First-principles data

β-Ga2O3, Tc replacing Ga, charge +2, spin 1, on the Ga site with 6 O at a mean 2.00 Å, about C1 symmetry, nucleus: Tc with 6 O at 1.84 to 2.05 Å, part of the defect and with the most spin by DD-PBE0 on HSE06 geometries (remark: transition-metal guests' couplings missed their lab check; the orbital term is left out, and may be large) -> A_iso(⁹⁹Tc) -349 MHz, ⁹⁹Tc dipolar hyperfine constant b (A∥ = a + 2b) 65.7 MHz